Calculated properties

DFT (PBE) run on Li₂HgGeO₄ (C222₁), +1.5% uniaxial deformation along [010] finished: atomic volume = 13.3 Å^3/atom
r2SCAN meta-GGA run on ordered In₀.₅Al₀.₅Sb (P4̄m2), +2.4% strain along [001], no Poisson relaxation finished: lowest optical phonon frequency at Γ (imaginary shown as negative) = 55.97 cm^-1
DFT-LDA run on RuCo (Cmmm) (remark: doubtful) finished: atomic volume = 12.0 Å^3/atom
PET-MAD-S 1.6 (machine-learned potential) run on YInGaN₃ (Imm2) finished: lowest optical phonon frequency at Γ (imaginary shown as negative) = -188.6 cm^-1
DFT-LDA run on CrWMo₂O₁₂ (Imm2) finished: density ρ = 4.877 g/cc, average nearest-neighbor distance ⟨d_NN⟩ = 1.760 Å, lattice parameter a = 7.305 Å, b = 7.337 Å, cell length c = 7.874 Å, mean Cr-site bond distance (CN = 6) = 1.830 Å
GFN1-xTB (tight binding) run on NbW₆ (Fmmm), +1% strain along [001], no Poisson relaxation finished: energy difference ΔE with respect to the unstrained lattice = 2.677 meV atom⁻¹, uniaxial normal stress (compression negative) = 4.774 GPa
DFT (PBEsol) run on InGa3N4 (Cm) finished: lattice parameter a = 12.06 Å, b = 3.264 Å, cell length c = 5.675 Å, density ρ = 6.388 g/cc, average nearest-neighbor distance ⟨d_NN⟩ = 1.967 Å, ∠(a, c) of the conventional cell = 117.8 degrees
DFT (PBE) run on CuAl₃ (I4/mmm) finished: atomic volume = 15.2 Å^3/atom
r2SCAN meta-GGA run on Zr₂CN (P3̄m1) finished: atomic volume = 12.6 Å^3/atom
DFT (PBE) run on Sr₂ZrRuO₆ (I4/m), +2% strain along [001], no Poisson relaxation finished: average nearest-neighbor distance ⟨d_NN⟩ = 2.153 Å, shortest center-to-vertex distance in the Sr coordination polyhedron = 2.677 Å, distance from Sr to its farthest first-shell neighbor = 3.142 Å
DFT (PBEsol) run on TiMn₂B₆ (R3̄m) finished: atomic volume = 7.7 Å^3/atom
PET-OMat-S (machine-learned potential) run on Zn₄InGaO₇ (P6₃/mmc), under biaxial strain of +1.2% in the (0001) plane finished: energy difference ΔE with respect to the unstrained lattice = 2.579 meV atom⁻¹, mean in-plane stress (negative in compression) = 2.741 GPa